HSE12s gives a neutral Li antisite on the Fe site (LiFe) in LiFeO₃ (lithium iron oxide) (space group R3̄, No. 148) (40-atom cell) a computed energy of the lowest unoccupied state relative to the highest occupied state of 0.705 eV, a total spin moment m_s of the cell of 3 Bohr magnetons and a largest local magnetic moment (spin contribution) of 3.221 Bohr magnetons.